Computed values

CsNaPbCl6 (P312, no. 149) by r²SCAN+rVV10 -> E(VB) − E(VB−1) 0.00 eV
Ca3YRhO6 (R-3c, no. 167) by r²SCAN -> E(VB) − E(VB−1) 0.00 eV
ThSnCl6 (P-31c, no. 163) by r²SCAN+rVV10 -> E(VB) − E(VB−1) 0.50 eV
Ti(PO4)F (C2/c, no. 15) by r²SCAN -> E(VB) − E(VB−1) 0.00 eV
NaAt (sodium astatide) (Fm-3m, no. 225) by r²SCAN+rVV10 -> E(VB) − E(VB−1) 0.00 eV
Sc2Se3 (scandium sesquiselenide) (C2/m, no. 12) by r²SCAN -> E(VB) − E(VB−1) 0.00 eV
C10H18CdO9 (C2/c) by r²SCAN+rVV10 -> E(VB) − E(VB−1) 0.00 eV
Ra3CdNb2O9 (P-3m1, no. 164) by r²SCAN -> E(VB) − E(VB−1) 0.00 eV
RbLi2F3 (I4/mmm, no. 139) by r²SCAN -> E(VB) − E(VB−1) 0.00 eV
CsBaAu3H6 (R3) by r²SCAN -> E(VB) − E(VB−1) 0.00 eV
CaO (calcia) (Cmcm, no. 63) by r²SCAN -> E(VB) − E(VB−1) 0.09 eV
Li3SbS4 (lithium tetrathioantimonate) (Pmn21, no. 31) by r²SCAN -> E(VB) − E(VB−1) 0.00 eV
BaCuScTeS2 (Cmcm, no. 63) by r²SCAN+rVV10 -> E(VB) − E(VB−1) 0.24 eV
C14H19N (P-1) by r²SCAN+rVV10 -> E(VB) − E(VB−1) 0.01 eV
C12H17NO2S4 (P-1, no. 2) by r²SCAN+rVV10 -> E(VB) − E(VB−1) 0.00 eV
marcasite-type ruthenium diarsenide by r²SCAN -> E(VB) − E(VB−1) 0.00 eV
SrAg2F8 (I-4, no. 82) by r²SCAN -> E(VB) − E(VB−1) 0.00 eV
KAuP2 (C2/c, no. 15) by r²SCAN -> E(VB) − E(VB−1) 0.74 eV
Ca2PbSi3O9 (P-1, no. 2) by r²SCAN -> E(VB) − E(VB−1) 0.00 eV
KPbInBr6 (P-31c) by r²SCAN+rVV10 -> E(VB) − E(VB−1) 0.00 eV
LaRhTe (F-43m) by r²SCAN+rVV10 -> E(VB) − E(VB−1) 0.00 eV
Cu6WSiS8 (P63mc, no. 186) by r²SCAN -> E(VB) − E(VB−1) 0.00 eV
Ag2BiScS4 (P2/m, no. 10) by r²SCAN -> E(VB) − E(VB−1) 0.56 eV
Sr4Bi3F17 (P1, no. 1) by r²SCAN -> E(VB) − E(VB−1) 0.01 eV
RbCa2Ta3O10 (P4/mmm) by r²SCAN -> E(VB) − E(VB−1) 0.00 eV
K2MgCdSb2 (P-4m2, no. 115) by r²SCAN+rVV10 -> E(VB) − E(VB−1) 0.00 eV
MgAl(HPO4)(PO4)·2H2O (P21, no. 4) by r²SCAN -> E(VB) − E(VB−1) 0.00 eV
Sr2IrNbO6 (P21/m) by r²SCAN -> E(VB) − E(VB−1) 0.28 eV
RbAg2Pb2F7 (Immm) by r²SCAN -> E(VB) − E(VB−1) 0.00 eV
Na2TiSiS5 (Cmc21, no. 36) by r²SCAN -> E(VB) − E(VB−1) 0.00 eV
C15H14Cl2N2O2 (P-1, no. 2) by r²SCAN+rVV10 -> E(VB) − E(VB−1) 0.15 eV
rhombohedral barium carbodiimide by r²SCAN -> E(VB) − E(VB−1) 0.00 eV